Computed values

Cu$_{2}$SrO$_{4}$ (#88), at 300 kelvin; r2SCAN meta-GGA; frequency below which heat is carried in 100 nm grains (50%): 87 cm-1; frequency below which heat is carried in 100 nm grains (90%): 183 cm-1
BaCu$_{2}$SnSe$_{4}$ (barium copper tin selenide) (#40); r2SCAN+rVV10 and r2SCAN; strongest Raman line: 178 cm-1; strongest Raman line percent of area: 38; strongest Raman line efficiency: 27000 ×10⁻⁹ per cm per sr; total Raman efficiency: 72000 ×10⁻⁹ per cm per sr; mean electronic permittivity: 8.66
BaAg2GeSe2S2 (C2); r2SCAN and r2SCAN+rVV10; highest polar longitudinal frequency: 399 cm-1
Zn$_{5}$V (#65), Zn 2p level, reference: zinc, in space group 194; r2SCAN meta-GGA; binding energy from the Fermi level: 1021.82 eV; binding energy shift: 0.02 eV; initial state part of the shift: 0.09 eV; screening part of the shift: -0.07 eV